{"formula": "NbI2Cl", "sg": "P-1", "xc": "r2SCAN+D4", "computed least direct gap [eV]": 0.83}
{"formula": "VSBr", "sg": "P-3m1", "xc": "r2SCAN+rVV10", "density [g/cm³]": 4.10, "cohesive energy [eV/atom]": 4.30}
{"formula": "Co4F13", "sg": "Immm", "xc": "r2SCAN+U", "net magnetic moment [μB per atom]": 0.06}
{"formula": "Tc2NbZr", "sg": "Fm-3m", "xc": "DFT (r2SCAN)", "net magnetic moment [μB per atom]": 0.00}
{"formula": "RbMgZrF7", "sg": "P21/m", "xc": "DFT (r2SCAN)", "volume [Å³ per atom]": 13.0}
{"formula": "Th2AsON", "sg": "P2/m", "xc": "hybrid DFT (HSE06)", "net magnetic moment [μB per atom]": 0.00}
{"formula": "La2Os2Zn", "sg": "Immm", "xc": "DFT (r2SCAN)", "density [g/cm³]": 10.66, "cohesive energy [eV/atom]": 5.29, "states at Fermi level [per eV per atom]": 0.61}
{"formula": "cubic double perovskite CrAgCs2Br6", "xc": "r2SCAN+rVV10", "density [g/cm³]": 4.94, "energy above competing phases [meV/atom]": 5, "cohesive energy [eV/atom]": 3.12}
{"formula": "VKH3", "sg": "P63/mmc", "xc": "DFT (r2SCAN)", "computed least direct gap [eV]": 2.43}
{"formula": "Ga2PdY", "sg": "Cmcm", "xc": "DFT-PBE", "bulk modulus [GPa]": 96}
{"formula": "platinum(IV) oxide (PtO2)", "sg": "R-3m", "xc": "hybrid DFT (HSE06)", "computed least direct gap [eV]": 3.61}
{"formula": "V2NaCsO6", "sg": "I4/m", "xc": "DFT (r2SCAN)", "computed band gap [eV]": 3.34}